DFT results

compound & symmetry & case & method & remark & result \\
\hline
Al₃B₂Ru₄ & P4/mmm & mobile holes (h⁺) & r2SCAN+SOC & The undoped crystal's own electrons and holes change the coefficient by 10 μV/K or more up to 10²¹ per cm³ at 300 K, up to 10²¹ at 600 K and up to 10²¹ at 900 K, and the second set's often at heavier doping and lower temperature too. Those values hang on the overlap, and on giving electrons and holes the same relaxation time. r2SCAN can close a real gap. HSE06 gives these bands no gap & maximum power factor divided by relaxation time at 600 K 0.38 ×10¹⁰ W/(m K² s) \\
Al₂HfPt & Cmcm & - & r²SCAN & - & electric field gradient (EFG) Vzz at hafnium nuclei -17.5 ×10²¹ V/m²; hafnium electric field gradient (EFG) asymmetry parameter 0.66; Hf NQCC (absolute value) 1422 MHz; highest pure quadrupole resonance frequency of hafnium 291 MHz; electric field gradient (EFG) Vzz at platinum nuclei 18.5 ×10²¹ V/m²; platinum electric field gradient (EFG) asymmetry parameter 0.08 \\
anatase titanium dioxide & - & carbon replacing oxygen & r2SCAN with HSE06 band edges & further charges may be stable & E_CBM - E(2−/4+) 0.54 eV \\
Au₄Nb₅Si₄ & I4/m & 197Au Mössbauer parameters & r²SCAN & - & quadrupolar splitting for Au -0.87 mm/s; electric field gradient (EFG) Vzz at gold nuclei -8.23 ×10²¹ V/m²; gold electric field gradient (EFG) asymmetry parameter 0.04 \\
Cl₂Cs₂S₂U & I4/mmm & - & r2SCAN+rVV10 & - & enthalpy of formation -2.06 eV atom⁻¹ \\
melt-quenched amorphous O₀.₆₆₆₇Si₀.₃₃₃₃ & - & barium replacing silicon & HSE06 & this method failed its lab check; a learned potential made the glass; HSE06 spreads holes too much in silica & standard deviation of the (0/-1) charge transition level above the VBM across sites 0.45 eV; standard deviation of the (0/-2) charge transition level above the VBM across sites 0.33 eV \\
Cu₅FePd₄ & P4/mmm & - & r2SCAN+SOC & - & magnetocrystalline anisotropy coefficient -0.30 MJ/m³; magnetic anisotropy ΔE -0.24 meV per magnetic atom \\
CInZr₂ MAX phase & - & - & HSE06+SOC & - & intrinsic Seebeck coefficient along the a axis at 900 K 9 μV/K; Sc (undoped, 300 K) -12 μV/K \\